DFT results

1. PbAs2Te4 (P21/m), (001) surface: r2SCAN+rVV10 specific surface energy 0.21 J m-2
2. Cr3Al2Ge4 (Fdd2), (010) surface: r²SCAN vacuum work function 4.12 eV
3. orthorhombic BNH<sub>2</sub> (Pmc2<sub>1</sub>, orthorhombic): HSE calculated E<sub>g</sub> (direct) 5.29 eV
4. Ca2Pt3O8 (R-3m): HSE net spin moment 0.00 μB per atom
5. tetragonal La<sub>2</sub>SnO (P4/nmm, tetragonal): r²SCAN crystal density 6.42 g/cm^3, formation energy with respect to competing phases -6 meV/atom, cohesion energy 5.57 eV atom⁻¹, DOS at the Fermi level 0.28 per eV per atom
6. orthorhombic TaV<sub>2</sub>P (Cmcm, orthorhombic): Ziman's formula (on r2SCAN's electron-phonon coupling, with PBEsol's spin-orbit correction) phonon-limited TCR at 300 K 0.390 % per K
7. hexagonal La<sub>6</sub>CuCd<sub>2</sub> (P-62m, hexagonal): GGA-PBEsol bulk modulus 41 GPa
8. HgCd3Sb3As2P3 (P21), temperature: 600, bands: hse06, carriers: electrons, doping: 19: strained cells' levels (r2SCAN, without spin-orbit coupling) deformation potential Ξ of the conduction band 1.6 eV
9. Ra2TiO4 (P21/c), (010) surface: r²SCAN specific surface energy 0.63 J m-2
10. tetragonal MoO<sub>2</sub> (I4<sub>1</sub>/a, tetragonal): r²SCAN plasma frequency anisotropy ω<sub>p</sub>,mid/ω<sub>p</sub>,max along the principal axes 1, flat-surface absorptance averaged over the solar spectrum 58 %, T<sub>vis</sub> (daylight, 200 nm thick film) 1 %, negative of the ratio of the real to the imaginary part of the permittivity at 555 nm 0.00, reflectivity at 555 nm 20 %, difference in %R between polarizations (λ = 555 nm) 2 points
11. antiperovskite Mn<sub>3</sub>NiN: r²SCAN formation energy per atom -0.36 eV atom⁻¹
12. trigonal PtSb<sub>2</sub>Te<sub>5</sub> (P-3m1, trigonal), start: HSE06: G0W0@HSE06 with spin-orbit coupling classification margin from one-shot GW 0.41 eV, E<sub>inv</sub> (G0W0, negative for inverted bands) -0.41 eV
13. cubic FrPaO<sub>3</sub> (Pm-3m, cubic): r2SCAN, harmonic r2SCAN-calculated lowest optical vibrational frequency at Γ (minus sign for imaginary modes) 99 cm-1, ω<sub>max</sub>(Γ) (r2SCAN, no LO-TO splitting) 287 cm-1, minimum r2SCAN phonon frequency at cell-doubling zone-boundary points (negative if imaginary) -97 cm-1, max. imag. phonon freq. (r2SCAN, listed as negative, 0 if none) -97 cm-1, upper limit of the r2SCAN phonon spectrum 724 cm-1, r2SCAN ω<sub>tilt</sub> of the octahedra (imaginary shown as negative) 205 cm-1
14. Cs2Te2Se (Cc): GGA-PBEsol bulk modulus 14 GPa
15. monoclinic Cs<sub>2</sub>MnWN<sub>4</sub> (Cm, monoclinic): r²SCAN bulk modulus 91 GPa
16. NaCa2GdFe4Ti8O24 (Pmm2): r2SCAN+U (remark: the magnetic order is undecided) net spin moment 0.57 μB per atom
17. monoclinic TiSn<sub>3</sub>O<sub>8</sub> (Pc, monoclinic): HSE formation energy per atom -2.04 eV atom⁻¹
18. tetragonal Mo<sub>8</sub>Si<sub>15</sub> (I4/mmm, tetragonal): r²SCAN formation energy per atom -0.42 eV atom⁻¹
19. rhombohedral Ti<sub>2</sub>AlC (R-3m, rhombohedral), spin-orbit: if heavy: r²SCAN electrical resistivity of a square nanowire 8 nm wide at 300 K (r2SCAN, with any SOC correction) 19.4 μΩ-cm
20. rhombohedral HoTaC<sub>2</sub> (R-3m, rhombohedral): anisotropic Eliashberg theory in r2SCAN Tc within anisotropic Migdal-Eliashberg theory at the r2SCAN level 0.2 K
21. monoclinic TiNi<sub>8</sub>Ga<sub>3</sub> (Pm, monoclinic): r²SCAN bulk modulus 194 GPa
22. tetragonal MgTi<sub>4</sub>N<sub>5</sub> (I4/m, tetragonal), spin-orbit: if heavy: r²SCAN ω<sub>log</sub> (r2SCAN, with any SOC correction) 37.1 meV, clean-limit λ<sub>L</sub> (r2SCAN, SOC-corrected where applicable) 47 nm, coherence length ξ of the defect-free superconductor from r2SCAN, with any correction for spin-orbit interaction 274 nm, r2SCAN Fermi-surface spread of the superconducting gap Δ<sub>k</sub>, including any spin-orbit correction 75 %, λ⟨ω²⟩ (r2SCAN, with any SOC correction) 949 meV²
23. orthorhombic Ca<sub>2</sub>Ta<sub>2</sub>O<sub>7</sub> (Imma, orthorhombic), start: r²SCAN, carriers: holes: G0W0@r2SCAN G₀W₀ quasiparticle hole mass in the direction of smallest mass 1.77 m0, maximum directional hole effective mass (G₀W₀) 5.61 m0, assured m*<sub>DOS</sub>,h (G₀W₀) 4.75 m0, G0W0 Fermi surface complexity factor for holes 2.5, assured p-type complexity factor calculated with G0W0 2.5
24. tetragonal LaTh<sub>2</sub>CuAs<sub>4</sub> (110) surface (I-42d, tetragonal): r²SCAN specific surface energy 1.08 J m-2
25. hexagonal BaLa<sub>4</sub>Si<sub>3</sub>O<sub>13</sub> (P-6, hexagonal): r²SCAN cell volume per atom 14.5 Å3/atom
26. triclinic SiB<sub>2</sub>C<sub>4</sub>SOClF<sub>27</sub> (010) surface (P1, triclinic): r2SCAN+D4 specific surface energy 0.07 J m-2
27. Li6Zn13O16 (P-43n): HSE calculated band gap 3.17 eV
28. rhombohedral Ta<sub>3</sub>N (R-3c, rhombohedral): r²SCAN cell volume per atom 14.7 Å3/atom
29. MgZn3Se4 (P-43m), temperature: 300: Boltzmann equation in PET-MAD, on a structure that the potential relaxed and DFT didn't average lattice thermal conductivity at 300 K from the Boltzmann transport equation with a machine-learned potential 14.50 W m-1 K-1, κ<sub>L</sub> along the highest-κ<sub>L</sub> direction (BTE, MLIP, 300 K) 14.50 W m-1 K-1, smallest eigenvalue of κ<sub>lat</sub> (ML potential, phonon BTE, T = 300 K) 14.50 W m-1 K-1, lattice thermal conductivity anisotropy ratio κ<sub>max</sub>/κ<sub>min</sub> at 300 K (BTE, machine-learned potential) 1.00, κ<sub>L</sub>,avg (300 K, isotopically pure, BTE, MLIP) 15.41 W m-1 K-1, mode-averaged relative phonon linewidth ⟨Γ/ω⟩ (MLFF + BTE, 300 K) 0.71 %
30. tetragonal TaV<sub>5</sub>Si<sub>2</sub> (P-4m2, tetragonal): r²SCAN shear modulus 88 GPa, Young's modulus E 230 GPa
31. trigonal HfNb<sub>5</sub> (10-13) surface (P-3m1, trigonal): r2SCAN+rVV10 specific surface energy 2.48 J m-2
32. monoclinic Hg<sub>2</sub>MoO<sub>4</sub> (P2/c, monoclinic): r2SCAN with independent particles and HSE06's gap, at 589 nm birefringence Δn at 589 nm for a photon energy below the direct gap 0.434, n at 589 nm (for ħω < direct E<sub>g</sub>) 2.24